MACE-MPA-0 (machine-learned potential) run on Cu₂LaO₄ in #88, V_La⁰ defect, 28-atom cell, from the pure elements finished: E_form = 10.33 eV
DFT (LDA) run on La₆Sb₃As₂Te in #12, V_As⁰ defect, 36-atom cell finished: density of electronic states g(E) within roughly 0.4 eV on either side of the Fermi level = 0.363 states/eV per atom
DFT-HSE06 run on (1 0 1)-oriented In₂BaTe₄ surface in #125, 13.6 Å film finished: computed smallest valence-to-conduction band gap at the same k-point = 1.783 eV
DFT-PBEsol run on monoclinic ZrO₂ in #14, Au_Zr defect, 1 in 8 finished: energy of substitution = 12.19 eV
DFT-r2SCAN run on PdCuAl2 in Fm-3m, (110) surface, 6.4 Å film finished: surface formation energy = 1.25 J m-2
BEEF-vdW run on PuSF in #129 finished: maximum spin magnetic moment on a single atom = 5.093 μB
DFT-PBEsol run on InCo₆Fe₅ in #12 finished: magnetization M = 1.95 μB per atom
rVV10 run on GaIn₇Se₄S₄ in #156, I_S defect (site 2 of 4), 1 in 12 finished: energy of substitution = 1.06 eV
DFT-PBEsol run on FeTi₁₀Sb₅ in #5, V_Ti⁰ defect (15-fold site), 32-atom cell, from the pure elements finished: E_form = 1.89 eV
BEEF-vdW run on Au2Al in Cmc21, (010) surface, 8.9 Å film finished: computed band gap = 0.00 eV; vs observed: bulk Au2Al (phase not stated): band gap = 0 eV (metallic, no gap)
MACE-MPA-0 (machine-learned potential) run on (1 0 0)-oriented RhLaAsO surface in #129, 8.2 Å film finished: surface formation energy = 0.88 J m-2
PET-OMAD-S (machine-learned potential) run on Zn₃Cu₄ in #139, V_Cu⁰ defect (next to 8 Cu and 6 Zn), 35-atom cell, Zn-rich finished: E_form = 0.36 eV
DFT (LDA) run on PtHf₂S₆ in #12 (remark: doubtful: it includes the strain energy of another functional's geometry) finished: formation energy per atom = -1.25 eV per atom
MS0 run on (1 0 0)-oriented Cr₂As surface in #129, 10.5 Å film (remark: doubtful) finished: workfunction = 4.20 eV
DFT-HSE06 run on (1 0 0)-oriented AlMg₂NaS₄ surface in #121, 12.0 Å film finished: ionization potential = 6.70 eV
rVV10 run on Ga₃InSe₃S in #160, Ga_Se⁰ defect (site 1 of 3), 32-atom cell (remark: doubtful: the moment doesn't fit the electron count, so bands are partly filled on this k-mesh) finished: M_tot per cell = 0.630 μB, maximum spin magnetic moment on a single atom = 0.109 μB
DFT-r2SCAN run on Ga₂Zr₄BC in #10 finished: density of electronic states g(E) within roughly 0.4 eV on either side of the Fermi level = 0.453 states/eV per atom, E_mix (ref. Zr₂GaC and Zr₂GaB, both R-3m) = 0.541 meV per atom
DFT-HSE06 run on (1 0 1)-oriented Al₅PdCo₄ surface in #123, 5.5 Å film finished: computed band gap = 0.00 eV
rev-vdW-DF2 run on Cu₂TeCl₆ in #148, sheet, 1 layer finished: formation energy per atom = -0.59 eV per atom
r²SCAN+rVV10 run on double perovskite NbCoSr₂O₆ in #225, As_O defect, 1 in 24 finished: M_tot per cell = 13 μB, maximum spin magnetic moment on a single atom = 2.877 μB
PET-MAD-S 1.6 (machine-learned potential) run on ScZr4N4 in I4/m finished: shear modulus (VRH average) = 133.8 GPa, polycrystalline Young's modulus (Hill) = 325.6 GPa, C11 = 365.8 GPa, C12 = 104.6 GPa, C13 = 88.31 GPa, C33 = 430.4 GPa
DFT-PBEsol run on (1 0 0)-oriented NiCo₃Mn₄ surface in #139, 4.0 Å film finished: surface formation energy = 2.62 J m-2
DFT-r2SCAN run on AgNaN₂O₄ in #43 finished: computed smallest valence-to-conduction band gap at the same k-point = 2.350 eV
PBE0@PBE run on (10-10)-oriented wurtzite CdTe surface, 4.0 Å film finished: E_vac − E_CBM = 3.04 eV; vs observed: CdTe (F-43m): electron affinity = 4.5 eV (300 K)